Simulation summary

monoclinic SrCuSbOSe2 (P21/m), Cu-site Mg (Mg_Cu), in the growth environment that most promotes this defect by r²SCAN with HSE06 band edges => defect formation energy at the valence band maximum (q = +1) 0.74 eV, defect formation energy at the valence band maximum (q = -1) 3.72 eV